Simulation summary

At the HSEsol level, NbW2S3TeSe2 (space group Cm) (remark: doubtful: it includes the strain energy of another functional's geometry) shows an energy of mixing ΔE_mix (reference states: NbW2S3Te3 and NbW2S3Se3, both in space group Cm) of 1.650 meV atom⁻¹. At the r²SCAN level, Cu2HgSnS4 (space group I-42m) shows an average volume per atom of 21.3 Å³/atom. According to GGA-PBEsol, Zr4AsSe3S2 (space group C2/m, No. 12) has a density of electronic states g(E) within roughly 0.4 eV on either side of the Fermi level of 0.386 states/eV per atom and an energy of mixing ΔE_mix (reference states: Zr4AsSe5 and Zr4AsS5, both in space group C2/m) of -3.682 meV atom⁻¹. At the r²SCAN level, RuCo4Ni (space group Amm2, No. 38) (remark: doubtful) shows a formation enthalpy of 0.08 eV per atom. At the TM level, sodium on the strontium site (8-fold site) in monoclinic distrontium silicate (1 out of 8) shows a total magnetic moment per cell of 1 μB and a maximum site-projected spin moment of 0.358 μB. At the r²SCAN level, CdSnZnO3(010) surface (space group P21/m, No. 11) (4.4-Å-thick slab) shows a surface energy of 0.60 J/m2. According to OFR2, a neutral nitrogen-site vacancy (next to 6 Hf) in MgHf3N4 (space group Pm-3m, No. 221) (32 atoms per supercell, pure elements as reference) (remark: doubtful) has a formation enthalpy of 4.08 eV. At the r²SCAN level, Rh2ZnB (space group P21/m, No. 11) shows an average volume per atom of 11.8 Å³/atom. According to GGA-PBEsol, InAl3P2Sb2 (space group P3m1, No. 156) has a calculated largest eigenvalue gap in the neighborhood of the Fermi level of 0.229 eV and a calculated gap between the highest occupied and lowest unoccupied levels of 0.229 eV. According to r²SCAN, a neutral O vacancy (site 4 of 4) in BaSr2Ti3O9 (space group P4/mmm) (30-atom cell) (remark: doubtful: the cell's symmetry or starting geometry may have kept it from a lower structure) has an average outward displacement of the defect's nearest neighbors of 0.155 Å and a largest host-atom relaxation distance of 0.155 Å. According to EV93, RbCrCl3(110) surface (space group C2/c, No. 15) (12.0-Å-thick slab) (remark: not the ground state) has a net magnetization of 0.80 μ_B/atom. According to r2SCAN+SOC, a neutral barium-site vacancy (9-fold site) in Ba2As (space group Pnma, No. 62) (24 atoms per supercell) has a density of electronic states g(E) within roughly 0.4 eV on either side of the Fermi level of 0.749 states/eV per atom. At the GGA-PBEsol level, a slab cut parallel to the (110) plane of Ta2W (slab thickness ca. 9 Å, Miller indices {611} in the underlying cubic lattice, Mn substitution at the outermost W positions) shows a vacuum work function of 3.97 eV. At the GGA-PBEsol level, a neutral gold-site vacancy in Ir2AuZn4 (space group Cmmm, No. 65) (28 atoms per supercell, pure elements as reference) shows a formation enthalpy of 0.60 eV. At the HSE06 level, Rb4CdP2 (space group R-3m, No. 166) shows a calculated largest eigenvalue gap in the neighborhood of the Fermi level of 1.294 eV and a calculated gap between the highest occupied and lowest unoccupied levels of 1.294 eV. At the r²SCAN level, the (10-10) surface of C14 HfFe2 (space group P63/mmc) (4.2 Å film) shows a net magnetization of 1.53 μ_B/atom. At the SOGGA level, Ag substituting for Cu (12-fold site) in Cu7Al6 (space group R-3m) (1 in 28) (remark: doubtful: it includes the strain energy of another functional's geometry) shows a substitution energy of 0.63 eV. At the r2SCAN+D3(BJ) level, Ti4N4SO (space group Cm) shows a direction-averaged hole mass mh (harmonic mean) of 3.250 m0. At the GGA-PBEsol level, zirconium on the tungsten site in C14 Be2W (space group P63/mmc, No. 194) (1 out of 12) shows a substitution energy of 1.30 eV. According to r²SCAN, Sc2IrAl(110) surface (space group P4/mmm, No. 123) (7.0-Å-thick slab) has a surface energy of 1.55 J/m2. According to HSE06, SnZnO2(001) surface (space group P-1, No. 2) (4.4-Å-thick slab) has a calculated direct gap Eg,dir of 3.451 eV. At the r²SCAN level, the (110) surface of HfCoNiGa (space group F-43m) (4.2 Å film) shows a vacuum work function of 3.97 eV. At the HSEsol level, La3Pt2NiZnSn2(010) surface (space group Amm2, No. 38) (6.5-Å-thick slab) shows a density of electronic states g(E) within roughly 0.2 eV on either side of the Fermi level of 0.451 states/eV per atom. According to r2SCAN+SOC, Nb6Mo (space group C2/m) has an average volume per atom of 17.6 Å³/atom.